Calculated properties

Ta2Ga4C5 (space group R-3m) by DFT-r2SCAN => shear modulus 130 GPa, Young's modulus 317 GPa
Al6C3N2 (space group R-3m) by DFT-r2SCAN => shear modulus 125 GPa, Young's modulus 308 GPa